First-principles data

[MACE-MPA-0 (machine-learned potential)] HfTiSiGe [P21/m]: Voigt–Reuss–Hill shear modulus = 88.40 GPa, VRH Young's modulus = 221.3 GPa, VRH Poisson's ratio = 0.251, longitudinal wave velocity of the polycrystalline aggregate = 5.697 km s⁻¹, vt (polycrystal) = 3.283 km s⁻¹, Debye temperature ΘD from the average sound velocity = 425.9 K
[hybrid DFT (HSE06)] Rb5AgO2Te [P4/mmm]: calculated largest energy gap near the Fermi level = 2.402 eV, calculated energy separation between the highest filled and lowest empty states = 2.402 eV
[PET-OMat-S (machine-learned potential)] Nb3V3CoRh [R3]: formation energy = -0.14 eV per atom
[DFT (r2SCAN)] KSnH [Ama2]: volume = 27.7 Å³/atom